Calculated properties

LDA run on Sn2AsBr (Pmn21), sheet, 2 layers finished: theoretical minimum direct energy gap = 0.779 eV
HSE03 run on TiPdSi (F-43m), (110) face, film thickness 4.1 Å (remark: doubtful: the step to a band edge, which was taken from another method's bands, may not hold here) finished: theoretical minimum direct energy gap = 0.670 eV